N2H4* dissociation to NH2NH* and H* on the Ru(0001) surface with 1.3 preadsorbed EtCp ligands per nm², in-plane cell area 1.59 nm² | harmonic transition-state theory on rev-vdW-DF2 (remark: this method missed its lab check on clean surfaces' barriers) | log10 of the forward rate constant in s⁻¹ (200 °C) 6.1 | log10 of the forward rate constant in s⁻¹ (300 °C) 7.4 | log10 of the forward rate constant in s⁻¹ (400 °C) 8.3 | log10 of the backward rate constant in s⁻¹ (300 °C, per site at unit coverages) 0.4
reaction Rh(CH2CHCHCH2)(Cp)* → Rh(CH2CHCCH2)(Cp)* + H* on Rh(211) | harmonic transition-state theory on optB88-vdW//rev-vdW-DF2 (remark: the same calculation in rev-vdW-DF2 missed its lab check on barriers) | log10 of the forward rate constant in s⁻¹ (200 °C) 2.2 | log10 of the forward rate constant in s⁻¹ (300 °C) 4.1 | log10 of the forward rate constant in s⁻¹ (400 °C) 5.4 | log10 of the backward rate constant in s⁻¹ (300 °C, per site at unit coverages) -2.0 | log10 of the reaction probability per collision from the gas (300 °C) 0.0